formula & symmetry & case & functional & result \\
\hline
Al4 Gd1 Y1 & F$\bar{4}$3m, #216 & - & DFT-HSE06 & ΔH$_f$ -0.58 eV/atom \\
Cd4 Mg1 S2 Se3 & R3m, #160 & -4.5% strain along the [0001] axis, no transverse cell relaxation & DFT-HSE06 & calculated electronic band gap 1.98 eV \\
C1 Ca1 F1 Li1 O3 & P$\bar{6}$m2, #187 & - & DFT-r2SCAN & mean atomic volume 13.0 Å³ per atom \\
Ag1 Cu1 Pt1 & P3m1, #156 & - & r2SCAN+D3(BJ) & ΔH$_f$ -0.05 eV/atom \\